Simulation summary

With r2SCAN+rVV10, we obtain for a Cl atom (bonded to Ti; Cl-Ti 2.19 Å) of intact adsorbed TiCl4 on HfO2(001) (monoclinic, fluorinated, bridging F: 7.6 nm⁻²) (adsorption density 0.95 nm⁻²) (remark: one of several forms of this termination; the surface is metastable, as it has a lower form) a height z (z = 0 at the top heavy atom of the adsorbate-free surface) of 3.0 angstrom.